Simulation summary

With r²SCAN-D4//ωB97X-D3(BJ), we obtain for the addition OsO₄(g) + HI(g) → OsO₃(OH)I(g) (remark: not checked against measurements) a ΔH_rxn at 298 K of 37.4 kJ/mol.
Calculations on the band of the antisymmetric Ir-C stretch of CH bonded to two C and Ir (mixed with the rock of CH2 bonded to two C; the lower in wavenumber of 2 such; one mode per cell) at the reacting site after the step O-H* + Ir(EtCp)(cod) → O-Ir(cod)* + EtCpH (cod = 1,5-cyclooctadiene) on α-cristobalite SiO₂(101) with a single-silanol density of 4.9 nm⁻² (A_cell = 1.6 nm²) with r²SCAN+rVV10 (remark: not checked against measurements; the product may have lower forms) yield an infrared intensity per cell for polarization perpendicular to the surface of 0.3 km/mol.
With r²SCAN on HSE06 geometries, we obtain for a Mn substitutional in diamond-cubic Ge (Fd3̄m) (at the measured lattice, charge -2, spin 5/2, about Td symmetry, nucleus: Mn with 4 Ge at 2.45 to 2.46 Å, part of the defect and with the most spin) (remark: not checked against measurements) a CQ(⁵⁵Mn) of 0.00 MHz.
Calculations on a Ga atom (bonded to 5 O; to 4 O without the defect; 2.35 Å from the defect) at interstitial H (charge -1; as a hydroxyl; nearest metals Ga at 2.4 Å, Ga at 2.6 Å, In at 2.7 Å, Ga at 2.9 Å and In at 2.9 Å) in a-InGaO (In:Ga = 1:2) with r2SCAN (remark: such values missed their lab check; a learned potential made the glass; metals trap two of the electrons, and in HSE06 such forms are almost never as stable as charge +1; includes a lasting rearrangement of the glass) yield a ⁷¹Ga quadrupole coupling constant (C_Q) of 18.8 MHz and a quadrupole asymmetry parameter η of 0.54.